Calculated properties

compound	case	theory	remark	result
P42/nmc HfO2 (101) on P63/mmc InSe (0001)	-	r²SCAN+rVV10 with HSE06 band edges	-	valence band discontinuity ΔE_v (positive if higher in HfO2) -2.16 eV; conduction band discontinuity ΔE_c (positive if higher in HfO2) 3.03 eV
C49-TiSi2 contact to Si (001), with segregated Al	-	r2SCAN	-	specific interfacial energy 1.59 J m-2
Fm-3m CaS (100) on F-43m GaN (100)	-	r²SCAN+rVV10 with HSE06 band edges	-	valence band discontinuity ΔE_v (positive if higher in CaS) -0.36 eV; conduction band discontinuity ΔE_c (positive if higher in CaS) 0.03 eV
a-B0.8Al0.2O1.5 on 1L-WS2	-	dielectric-dependent PBE0	a learned potential made the glass; this method failed its lab check	calculated gate dielectric bandgap 9.316 eV
VNi2Ga contact to InP (001)	-	r²SCAN with HSE06 band edges	this method failed its lab check	n-type Schottky barrier height -0.14 eV; p-type Schottky barrier height 1.47 eV
ScSe contact to ZnO (000-1)	-	r2SCAN	-	specific interfacial energy -3.84 J m-2
Fm-3m Pt (100) on I41/a BaWO4 (001)	-	r²SCAN+rVV10	-	closest atomic contact across the interface 2.16 Å; interfacial dipole energy 1.64 eV
film of R-3m Y2C (0001) on Fm-3m GeTe (111)	-	r²SCAN+rVV10 with HSE06 band edges	this method failed a lab check: a barrier's change between two metals on one substrate	n-type Schottky barrier height 0.25 eV; p-type Schottky barrier height 0.04 eV
1L-SnO on a Ti3C2Cl2 electrode	-	r²SCAN+rVV10 with HSE06 band edges	this method failed a lab check: a barrier's change between two contacts, against spectra	n-type Schottky barrier height 2.397 eV; p-type Schottky barrier height 1.592 eV
Rh(001) on TaN-ended Ta2N(11−21) (ε-Fe2N structure)	-	r²SCAN+rVV10	this method failed its lab check	interfacial work of separation 5.63 J m-2; work of adhesion W_ad (at most 2γ_metal) 5.63 J m-2; contact angle 34 deg
a-Tb0.6Si0.4O1.7 on GaN	-	dielectric-dependent PBE0	a learned potential made the glass; 4f levels left out	calculated gate dielectric bandgap 6.615 eV
BaCu on amorphous ZrO2	-	r2SCAN	a learned potential made the glass; this method failed a lab check: effective work function on HfO₂	effective workfunction Φ_eff 3.564 eV
PtPb4 contact to 3C-SiC (001)	-	r2SCAN	-	specific interfacial energy 0.98 J m-2
a-B0.7Sr0.3O1.35 on 4H-SiC	-	dielectric-dependent PBE0	a learned potential made the glass	calculated gate dielectric bandgap 7.928 eV
In0.3125Al0.6875As/CdS0.5Se0.5 on InP(110)	-	HSE06 with spin–orbit coupling	-	valence band discontinuity ΔE_v (positive if higher in In0.3125Al0.6875As) 0.814 eV; calculated bandgap of In0.3125Al0.6875As 1.633 eV; calculated bandgap of CdS0.5Se0.5 1.670 eV
a-SiO2/W3Ru interface	-	r2SCAN	a learned potential made the glass	effective workfunction Φ_eff 4.246 eV; work function of the separated electrode 4.359 eV
P-62m Yb3Si5 (10-10) on R-3c Al2O3 (0001)	-	r²SCAN+rVV10	-	closest atomic contact across the interface 2.39 Å; interfacial dipole energy 1.07 eV
substitutional Ge on the Si site at the CoSi2(001)/Si(001) interface with half an atomic plane of Co	1.69×10¹⁴ atoms/cm²	HSE06	the contact is strongly strained; an idealized interface; the same calculation in r2SCAN failed its lab check	segregation energy from bulk Si -0.02 eV; interface segregation energy with respect to a bulk-like site in CoSi2 -0.61 eV; partition energy ΔE_part (CoSi2 − Si) 0.59 eV
ScP contact to Ge (001)	-	r2SCAN	-	specific interfacial energy 0.99 J m-2
I41/amd Zr9S2 (101) on P3121 GeO2 (10-10)	-	r²SCAN+rVV10	-	closest atomic contact across the interface 2.00 Å; interfacial dipole energy -2.64 eV
junction between In0.4375Al0.5625As0.8125P0.1875 and Hg0.375Zn0.625S0.5Te0.5, (110) orientation, at the in-plane lattice constant of InAs0.0625P0.9375	-	HSE06 with spin–orbit coupling	this method failed a lab check: barrier for electrons	conduction band discontinuity ΔE_c (positive if higher in Hg0.375Zn0.625S0.5Te0.5) -0.333 eV
VP4 on Si(001)	-	r²SCAN with HSE06 band edges	this method failed its lab check	n-type Schottky barrier height 0.49 eV; p-type Schottky barrier height 0.63 eV
MoRh3 on AlGaN2(10-10)	-	r2SCAN	-	specific interfacial energy 2.06 J m-2
junction between InAsP (P fraction 0.375) and InAsP (P fraction 0.6875), (001) orientation, at the in-plane lattice constant of InP0.8125Sb0.1875	-	HSE06 with spin–orbit coupling	-	conduction band discontinuity ΔE_c (positive if higher in InAs0.3125P0.6875) 0.146 eV; valence band discontinuity ΔE_v (positive if higher in InAs0.625P0.375) 0.100 eV; calculated bandgap of InAs0.625P0.375 0.674 eV; calculated bandgap of InAs0.3125P0.6875 0.920 eV
junction between Cd0.5Mg0.5S0.6875Te0.3125 and MgSTe (Te fraction 0.375), (001) orientation, at the in-plane lattice constant of CdS0.125Se0.875	-	HSE06 with spin–orbit coupling	-	conduction band discontinuity ΔE_c (positive if higher in MgS0.625Te0.375) 0.789 eV; valence band discontinuity ΔE_v (positive if higher in Cd0.5Mg0.5S0.6875Te0.3125) 0.113 eV; calculated bandgap of Cd0.5Mg0.5S0.6875Te0.3125 1.976 eV; calculated bandgap of MgS0.625Te0.375 2.877 eV
Cmcm YGe3 (010) on Fm-3m LiH (100)	-	r²SCAN+rVV10	this method failed a lab check: work of separation	interfacial work of separation 0.64 J m-2
Pnma SrGd2O4 (100) on R-3m BaNiF6 (11-20)	-	r²SCAN+rVV10 with HSE06 band edges	4f levels left out	valence band discontinuity ΔE_v (positive if higher in SrGd2O4) 2.83 eV; conduction band discontinuity ΔE_c (positive if higher in SrGd2O4) 3.93 eV
R-3m SnSb2Te4(0001) on P312 SrGeTeO6(11-22)	-	r²SCAN+rVV10	-	interfacial work of separation 0.32 J m-2; closest atomic contact across the interface 2.02 Å; interfacial dipole energy -0.84 eV
Ga2O3 (01−12) (corundum type) with a CuZn (110) overlayer	-	r²SCAN+rVV10	-	interlayer distance at the interface 1.75 Å
junction between InAs and AlGaSb (Al fraction 0.5), (001) orientation, at the in-plane lattice constant of InAs	-	HSE06 with spin–orbit coupling	-	conduction band discontinuity ΔE_c (positive if higher in Al0.5Ga0.5Sb) 1.287 eV; valence band discontinuity ΔE_v (positive if higher in InAs) -0.410 eV; calculated bandgap of InAs 0.300 eV; calculated bandgap of Al0.5Ga0.5Sb 1.177 eV
Sm on GaSb(001)	-	r²SCAN with HSE06 band edges	this method failed a lab check: a barrier's change between two contacts on one III–V crystal; this method failed a lab check: a barrier's change between two nitrides or other such compounds on Si or Ge; 4f levels left out	n-type Schottky barrier height 0.04 eV; p-type Schottky barrier height 0.50 eV
Mo3Ga contact to InAlAs2 (001)	-	r²SCAN with HSE06 band edges	this method failed its lab check	n-type Schottky barrier height 0.58 eV; p-type Schottky barrier height 0.78 eV